First-principles data

r2SCAN meta-GGA predicts that HfFeSi (space group Pnma, No. 62) has a magnetic moment of 0.67 μB per atom.

HSE06 hybrid DFT predicts that Tl2Au4S3 (space group Pmmn, No. 59) has a magnetic moment of 0.00 μB per atom.

r2SCAN meta-GGA predicts that TiOsIrGa (space group F-43m, No. 216) has a magnetic moment of 0.00 μB per atom.

r2SCAN+rVV10 predicts that K3Na2Se4I (space group R-3m) has a magnetic moment of 0.00 μB per atom.

r2SCAN+rVV10 predicts that Mn(CN2)2 (space group P-3m1, No. 164) has a magnetic moment of 0.00 μB per atom.

r2SCAN+U gives CaCoF6 (space group Fm-3m) a magnetic moment of 0.12 μB per atom.

r2SCAN meta-GGA gives Ir2Pt5B (space group P-6m2, No. 187) a magnetic moment of 0.06 μB per atom.

r2SCAN meta-GGA predicts that SrCaMg2Si2 (space group Pmc21, No. 26) has a magnetic moment of 0.00 μB per atom.

DFT (PBE) gives calcium sulfate (space group P6422, No. 181) a magnetic moment of 0.00 μB per atom.

r2SCAN+D4 predicts that mercuric iodide (space group Pa-3, No. 205) has a magnetic moment of 0.00 μB per atom.

r2SCAN meta-GGA predicts that RbZn4P3 (space group P4/mmm, No. 123) has a magnetic moment of 0.00 μB per atom.

r2SCAN meta-GGA gives EuZr(BO3)2 (space group P21/m, No. 11) (remark: the magnetic order is undecided) a magnetic moment of 0.70 μB per atom.